Calculated properties

crystal  symmetry  system  functional  remark  result
4H-SiC  P63mc  Mg on Si's site next to Ti on Si's site, 4H polytype, charge 0, spin 1, on the quasi-cubic site of Si and the quasi-cubic site of Si, about C1 symmetry, nucleus: C with 3 Si at 1.85 to 1.87 Å and 1 Mg at 2.14 Å, with the most spin  HSE06  the ground state is unsure  isotropic ¹³C hyperfine coupling constant 20.7 MHz; b(¹³C) (where A∥ = a + 2b) 23.8 MHz; spin-up minus spin-down electron count in the atom's Voronoi cell 0.506 electrons; PAW-sphere s spin population of the atom 0.015 electrons; p-orbital spin population in the atom's PAW sphere 0.272 electrons
cubic diamond (C)  -  Mg-B pair (Mg_C–B_C), charge +1, spin 1, about C3v symmetry, nucleus: C with 4 C at 1.53 to 1.54 Å, 3.74 Å from the atom with the most spin, mean of 6 alike  PBEsol on HSE06 geometries  -  isotropic ¹³C hyperfine coupling constant 2.06 MHz; b(¹³C) (where A∥ = a + 2b) 0.80 MHz; spin-up minus spin-down electron count in the atom's Voronoi cell 0.010 electrons